DFT results

Compound	Symmetry	Case	Functional	Remark	Result	measured
Ti2HfCN2	P-3m1	Zr substituting for Ti, 1 in 8	DFT (PBEsol)	-	mean density of states in a window of roughly ±0.4 eV centred on E_F 0.327 states/eV per atom	-
Ta3HfC4	Pm-3m, No. 221	P_C (next to 2 Hf and 4 Ta), 1 in 16	DFT (r2SCAN)	-	lattice constant a 4.543 Å; mean dopant-site bond length (CN = 6) 2.422 Å; change in average atomic volume 2.857 %	-
ZnPbSSe	P3m1, No. 156	-	r2SCAN+D3(BJ)	doubtful: it includes the strain energy of another functional's geometry	formation energy -0.61 eV atom⁻¹	-
Ni2GeSi	Pmc21, No. 26	(010) surface, 17.0 Å film	DFT-LDA	-	mean density of states in a window of roughly ±0.2 eV centred on E_F 0.427 states/eV per atom	-
GeP	C2/m, No. 12	nanosheet, 1 layer	PBE+D3(BJ)	-	EA 3.96 eV	-
AlGaN2	P3m1, No. 156	Al_Ga×, 36-atom cell, from the pure elements	vdW-DF	doubtful: it includes the strain energy of another functional's geometry	E_f -2.36 eV	-
SnGe3Se4	-	nanosheet	revPBE	doubtful: it relaxed to a cell whose proportions differ from the given one's by over 8%	IP 4.94 eV	-
γ-MoC	P-6m2	(11-20) surface, 8.8 Å film	DFT-LDA	-	workfunction 4.68 eV	MoC (phase not stated): work function 3.8 eV
TiZrCl8	P2, No. 3	-	PBE+D3(BJ)	-	mean Ti–neighbor distance (6 nearest neighbors) 2.380 Å; mean Zr–neighbor distance (6 nearest neighbors) 2.495 Å	-
MoHfCN	P3m1, No. 156	(11-20) surface, 4.5 Å film	DFT (PBEsol)	-	mean density of states in a window of roughly ±0.2 eV centred on E_F 0.776 states/eV per atom	-
Cd2Mg2SeTe3	Cm, No. 8	-	PBEsol+D3(BJ)	-	theoretical largest energy gap near the Fermi level 1.152 eV; theoretical electronic gap between occupied and empty levels 1.152 eV	-
TiVO4	I-4m2	-	PET-OMat-S (machine-learned potential)	without LO-TO splitting	maximum zone-center phonon frequency (no LO-TO splitting) 597 1/cm	-
GaAlIn3P3As2	Cm, No. 8	-	DFT (PBE)	-	mean Ga–neighbor distance (4 nearest neighbors) 2.471 Å; mean Al–neighbor distance (4 nearest neighbors) 2.436 Å	-
wolframite-type TaScO4	-	(010) surface, 5.7 Å film	r2SCAN+D3(BJ)	-	IP 7.56 eV	-
ZrHf3O8	Pmm2, No. 25	Li_i×, 24-atom cell	DFT (r2SCAN)	doubtful	total magnetic moment per cell 1 μ_B; maximum atom-resolved spin moment 0.496 μ_B	-
PtSeTe	P3m1	sheet, 1 layer	PBE+D3(BJ)	doubtful	IP 5.55 eV	-